Computed values

Crystal & Space group & System & Theory & Remark & Result & measured \\
\hline
InGa3S4 & P3m1 & - & HSE03 & - & calculated widest DOS gap near the Fermi level E$_{F}$ 1.964 eV; calculated energy separation between the highest filled and lowest empty states 1.964 eV & - \\
rhombohedral Nb$_{2}$CS$_{2}$ & R-3m & sheet, 3-layer & rev-vdW-DF2 & - & D(E) averaged from about 0.2 eV below to about 0.2 eV above E$_{F}$ 0.316 states/eV per atom & - \\
Ba3P & P-31m & K substituting for Ba, 1 in 18 & PBEsol & - & substitutional energy 0.50 eV & - \\
trigonal PbBr$_{2}$ & P-3m1 & sheet, layer number N = 1 & rev-vdW-DF2 & - & formation energy per atom -1.08 eV atom⁻¹ & - \\
orthorhombic HfNi$_{4}$AsP & Cmmm & - & PBEsol & - & mean atomic volume 12.3 Å³ per atom & - \\
trigonal GeSi$_{5}$ (11-20) & P3m1 & hydrogen-terminated film, 3.9 Å thick & HSE06@PBE & - & calculated bandgap 2.84 eV & - \\
tetragonal CsO2 & I4/mmm & (001) surface, 17.9 Å film & r2SCAN & - & work function Φ 4.36 eV & - \\
monoclinic Ti$_{2}$V$_{2}$GeSi$_{7}$ & C2 & substitutional copper impurity at the silicon site (Cu$_{Si}$) (next to 5 Si, 3 Ti and 2 V), 14.3% Cu substitution & PBE & - & D(E) averaged from about 0.4 eV below to about 0.4 eV above E$_{F}$ 0.530 states/eV per atom & - \\
trigonal Ti$_{3}$Cr$_{3}$C$_{2}$N$_{4}$ & P3m1 & - & MACE-MPA-0 (machine-learned potential) & - & Hill-averaged shear modulus G$_{H}$ 122.4 GPa; Hill-averaged Young's modulus 310.4 GPa; elastic constant C$_{11}$ 364.5 GPa; elastic constant C$_{12}$ 128.9 GPa; elastic constant C$_{13}$ 156.8 GPa; elastic constant C$_{33}$ 394.6 GPa & - \\
orthorhombic WMo (010) & Cmmm & film thickness 13.4 Å & EAM (force field) & - & γ$_{surf}$ 2.38 J/m² & - \\
trigonal Al$_{6}$P$_{5}$N & P31m & substitutional sulfur impurity at the phosphorus site (S$_{P}$) (site 1 of 2), on 1 of 15 sublattice sites & PBE & doubtful: it includes the strain energy of another functional's geometry & substitutional energy 0.04 eV & - \\
rhombohedral Mg$_{3}$ZnO$_{4}$ (11-20) & R-3m & film thickness 7.6 Å & r2SCAN+D4 & - & electron affinity (EA) 3.03 eV & - \\
PdAu & - & (11-20) film, thickness ≈ 8 Å, Zn substituted for the outermost Au & LDA & - & D(E) averaged from about 0.2 eV below to about 0.2 eV above E$_{F}$ 0.565 states/eV per atom & - \\
cubic Ga$_{4}$P$_{3}$N & P-43m & neutral fluorine interstitial (F$_{i}$), pure-element reservoirs, 32-atom supercell & WC & doubtful: it includes the strain energy of another functional's geometry & defect formation enthalpy ΔH$_{f}$ -1.65 eV & - \\
tetragonal LiCl & I4/mmm & - & PBE0@PBE & - & calculated bandgap 8.36 eV & LiCl (phase not stated): band gap = 9.4 eV (minimum gap) \\
LiScO2 & P41212 & (001) surface, 6.6 Å film & rSCAN & - & calculated bandgap 3.82 eV & - \\
trigonal InAl$_{2}$N$_{3}$ & P3m1 & neutral nitrogen-site vacancy (V$_{N}$) (site 1 of 6), 36-atom simulation cell & PBE0 & doubtful & total spin magnetic moment of the cell 0.500 μB; maximum atom-resolved spin moment 0.055 μB & - \\
wurtzite AlAs (11-20) & P6$_{3}$mc & film thickness 4.0 Å & PBE & - & γ$_{surf}$ 0.55 J/m² & - \\
trigonal CuInO$_{2}$ (11-20) & P3m1 & film thickness 3.5 Å & PBE & - & calculated bandgap 0.85 eV & - \\
NiAs-type CrSb (11-20) & - & film thickness 8.0 Å & PBE & - & net magnetic moment μ 1.51 μB/atom & - \\
tetragonal HfO$_{2}$ (100) & - & film thickness 8.9 Å & PBE & doubtful: it includes the strain energy of another functional's geometry & γ$_{surf}$ 1.53 J/m² & - \\
Al4PAs3 & Cm & (010) surface, 10.0 Å film & LDA & doubtful: it includes the strain energy of another functional's geometry & γ$_{surf}$ 0.95 J/m² & - \\
hexagonal CoCu & P-6m2 & - & PET-OMat-S (machine-learned potential) & - & formation energy per atom 0.15 eV atom⁻¹ & - \\
Y2O3 & Pbcn & - & r2SCAN+D3(BJ) & - & formation energy per atom -3.87 eV atom⁻¹ & Y2O3 (Ia-3): formation enthalpy = -1900 kJ/mol (298 K) \\
Mg4SiGe & R-3m & (11-20) surface, 4.5 Å film & PBE & - & mean distance to the closest neighbouring atom 2.697 Å; extent of the slab's atomic coordinates along the surface normal 2.336 Å; minimum atomic pair distance r$_{min}$ 2.689 Å & - \\
CuAu-ordered InGaP2 & P-4m2 & - & GFN1-xTB (tight binding) & - & mean atomic volume 24.1 Å³ per atom & - \\
RuAl2 & Fddd & Si substituting for Al, 6.25% Si & r2SCAN & - & a-axis lattice constant 4.693 Å; unit-cell parameter b 7.977 Å; cell parameter along the c axis 8.773 Å; doped-site bond distance d$_{avg}$, averaged over the 10 nearest neighbours 2.610 Å; change in cell volume per atom -0.439 % & - \\
monoclinic GaAlSb$_{2}$ & Cm & - & PET-OMAD-S (machine-learned potential) & - & Hill-averaged shear modulus G$_{H}$ 27.67 GPa; Hill-averaged Young's modulus 69.62 GPa; Poisson's ratio (Hill) 0.258; longitudinal sound speed in the polycrystalline material 4.162 km s⁻¹; polycrystalline transverse sound velocity 2.377 km s⁻¹; Debye temperature from elastic wave velocities 256.4 K & - \\
Fe5NiC2 & C2 & - & PBE & - & calculated bandgap 0.00 eV & - \\
ReFe3 & - & (0001) film, about 10 Å thick ({0001} on the underlying hexagonal axes), with Os for the outermost Fe & PBE & doubtful & D(E) averaged from about 0.2 eV below to about 0.2 eV above E$_{F}$ 1.019 states/eV per atom & - \\
CsPbICl2 & P4/mmm & - & r2SCAN & - & mass density 4.322 g/cm³; mean distance to the closest neighbouring atom 3.151 Å; a-axis lattice constant 5.696 Å; cell parameter along the c axis 6.371 Å; average nearest-neighbor distance around Cl (CN = 2) 2.848 Å; average nearest-neighbor distance around I (CN = 2) 3.186 Å & - \\
hexagonal Be$_{10}$HfZr & P6/mmm & - & r2SCAN & - & D(E) averaged from about 0.4 eV below to about 0.4 eV above E$_{F}$ 0.215 states/eV per atom; Hill-averaged shear modulus G$_{H}$ 125.0 GPa; Hill-averaged Young's modulus 284.8 GPa; elastic constant C$_{11}$ 266.7 GPa; elastic constant C$_{12}$ 84.64 GPa; elastic constant C$_{13}$ 48.39 GPa & - \\